{"formula": "M-type LuTaO4", "sg": "C2/c", "xc": "DFT-r2SCAN", "remark": "doubtful", "effective mass of electrons [m_0]": 1.59}
{"formula": "B4SbAsP2", "sg": "Pm", "case": "1 + 1 superlattice", "xc": "DFT-PBEsol", "remark": "doubtful: the gap is so narrow that the bands may be inverted", "effective mass of electrons [m_0]": 0.29}
{"formula": "Cs2AuCuTeSe", "sg": "C2/m", "case": "2 + 2 superlattice", "xc": "DFT-PBEsol", "effective mass of electrons [m_0]": 0.31}
{"formula": "BeHgSi2As4", "sg": "I-4, tetragonal", "xc": "DFT-r2SCAN", "remark": "doubtful", "effective mass of electrons [m_0]": 0.28}
{"formula": "Ba2SrMgSe4", "sg": "P2/m, monoclinic", "xc": "DFT-r2SCAN", "effective mass of electrons [m_0]": 0.44}
{"formula": "SrLi2O2", "sg": "I4_1/amd, tetragonal", "xc": "optB88-vdW", "effective mass of electrons [m_0]": 0.45}
{"formula": "Zn2Cd2S2SeTe", "sg": "C2, monoclinic", "case": "SL with (m, n) = (1, 1)", "xc": "revTPSS", "effective mass of electrons [m_0]": 0.11}
{"formula": "NbSe2H", "sg": "R3m, rhombohedral", "xc": "r2SCAN+D3(BJ)", "effective mass of electrons [m_0]": 0.60}
{"formula": "SrCeN2", "sg": "R-3m, rhombohedral", "xc": "DFT-HSE06", "effective mass of electrons [m_0]": 0.55}
{"formula": "YScC3N6", "sg": "Cm, monoclinic", "case": "SL with (m, n) = (1, 1)", "xc": "DFT-PBEsol", "effective mass of electrons [m_0]": 0.88}
{"formula": "HfAuGa", "sg": "F-43m, cubic", "xc": "DFT (LDA)", "effective mass of electrons [m_0]": 0.38}
{"formula": "Sc3InSe3S3", "sg": "R3, rhombohedral", "case": "SL with (m, n) = (1, 1)", "xc": "DFT-r2SCAN", "effective mass of electrons [m_0]": 0.80}
{"formula": "CsScO2", "sg": "R-3m, rhombohedral", "xc": "LDA (VWN)", "effective mass of electrons [m_0]": 0.44}
{"formula": "LiCuAl2Se2S2", "sg": "C2, monoclinic", "case": "SL with (m, n) = (1, 1)", "xc": "DFT-PBEsol", "effective mass of electrons [m_0]": 0.25}
{"formula": "LaYZn2As2O2", "sg": "P4mm, tetragonal", "case": "SL with (m, n) = (1, 1)", "xc": "TASK", "effective mass of electrons [m_0]": 0.25}
{"formula": "InBiV2O8", "sg": "I-4, tetragonal", "case": "SL with (m, n) = (1, 1)", "xc": "mBJ", "effective mass of electrons [m_0]": 1.97}